{"formula": "elpasolite-type Cs2AgInF6", "xc": "DFT-r2SCAN", "formation energy [eV per atom]": -2.64}
{"formula": "W3O6(BO3)2", "sg": "P-3, trigonal", "xc": "DFT-r2SCAN", "formation energy [eV per atom]": -2.31}
{"formula": "Li2YScC2", "sg": "R3m", "xc": "HSEsol", "formation energy [eV per atom]": -0.26}
{"formula": "copper tantalum telluride", "sg": "Fmm2, orthorhombic", "xc": "DFT-r2SCAN", "formation energy [eV per atom]": -0.25}